When rhombohedral BiScSe2Te (R3m) is calculated with PET-MAD-S 1.6+D3(BJ) (machine-learned potential), the second-order elastic constant C44 is 23.61 GPa and the Hill-averaged Poisson ratio is 0.224.
We ran MACE-MPA-0 (machine-learned potential) on orthorhombic K5Sr2P3 (Fmmm) and found that its second-order elastic constant C44 is 12.18 GPa, its Hill-averaged Poisson ratio is 0.246, its longitudinal sound velocity vl (polycrystalline) is 4.059 km s⁻¹, its vt (polycrystal) is 2.356 km s⁻¹ and its Debye temperature from elastic wave velocities is 242.7 K.
When trigonal Cd2Zn2S3Se (P3m1) is calculated with MACE-MPA-0 (machine-learned potential), the second-order elastic constant C44 is 14.16 GPa.
When rhombohedral In5Bi (R-3m) is calculated with PET-OMat-S (machine-learned potential) (remark: doubtful: it relaxed to a cell whose proportions differ from the given one's by over 8%), the second-order elastic constant C44 is 1.15 GPa.
When trigonal Zn6SSe3Te2 (P3m1) is calculated with PET-OMat-S (machine-learned potential), the second-order elastic constant C44 is 21.42 GPa.
When trigonal Cd2STe (P3m1) is calculated with PET-OMAD-S (machine-learned potential), the second-order elastic constant C44 is 8.65 GPa, the Hill-averaged Poisson ratio is 0.384, the longitudinal sound velocity vl (polycrystalline) is 3.407 km s⁻¹, the vt (polycrystal) is 1.480 km s⁻¹ and the Debye temperature from elastic wave velocities is 161.5 K.
When hexagonal ScI3O9 (P63) is calculated with SevenNet-0 (machine-learned potential), the second-order elastic constant C44 is 9.48 GPa, the Hill-averaged Poisson ratio is 0.250, the longitudinal sound velocity vl (polycrystalline) is 2.750 km s⁻¹, the vt (polycrystal) is 1.588 km s⁻¹ and the Debye temperature from elastic wave velocities is 205.6 K.
When WZ indium monoarsenide is calculated with GFN1-xTB (tight binding), the second-order elastic constant C44 is 11.15 GPa, the Hill-averaged Poisson ratio is 0.378, the HV (empirical estimate) is 2.123 GPa, the longitudinal sound velocity vl (polycrystalline) is 3.579 km s⁻¹, the vt (polycrystal) is 1.584 km s⁻¹ and the Debye temperature from elastic wave velocities is 175.0 K. As measured, InAs (F-43m) has a Poisson's ratio of 0.28 (polycrystal), a longitudinal speed of sound of 4.28 km/s and a transverse speed of sound of 2.35 km/s. As measured, InAs (sphalerite, F-43m) has a Vickers hardness of 3.3 GPa. As measured, InAs (zinc blende, F-43m) has a Debye temperature of 247 K.